Simulation summary

Crystal, Symmetry, Case, Functional, Calculated minimum direct band gap [eV], lab value
Ge (110) surface, -, "film thickness: 4.0 Å, termination: H", PBEsol, 2.059, -
orthorhombic ZnGeN2, Pna21, "(100) surface, 13.8 Å film", PBE, 0.992, bulk ZnGeN2 (Pna21): band gap 3.4 eV (direct)
Mg2CdO3, I4/mmm, "(110) surface, 8.9 Å film", PBE0@PBE, 4.407, -
Sc3GaN4, I4/mmm, "(100) surface, 11.2 Å film", r²SCAN, 1.234, -
ordered CuIn₀.₅Al₀.₅O₂ (101̄0) surface, No. 164, 5.3 Å slab, PBEsol, 1.224, -
2H-AlP, -, -, PBE0@PBE, 3.884, "AlP (zincblende, F-43m): smallest direct gap 3.62 eV (298 K)"
cuprite-type Ag₂O (111) surface, -, 8.1 Å slab, HSE06, 1.529, bulk Ag2O (Pn-3m): band gap 1.2 eV (approximate value)
ZrHf₂Se₆, No. 12, -, PBE+D3(BJ), 0.306, -